| formula | symmetry | system | method | remark | result |
|---|---|---|---|---|---|
| monoclinic hafnia | - | O vacancy defect adjacent to F substituting for O, 4-fold Hf-coordinated O site (mean distance 2.20 Å) and 3-fold Hf-coordinated O site (mean distance 2.08 Å), total magnetic moment 0 μB for q = +1 and 1 μB for q = 0 | r2SCAN meta-GGA | from an extrapolated curve; such values missed their lab check | relaxation energy (charge 0, from the geometry of charge +1) 0.67 eV; Huang Rhys factor (charge 0, from the geometry of charge +1) 18 |
| beta-Si3N4 | P63/m | S on N's site, on the N site with 3 Si neighbours at a mean 1.73 Å, net spin 0 μB at charge +1 and 1 μB at charge 0 | r2SCAN meta-GGA | one charge is never the lowest (negative U); such values missed their lab check | relaxation energy (charge +1, from the geometry of charge 0) 2.65 eV |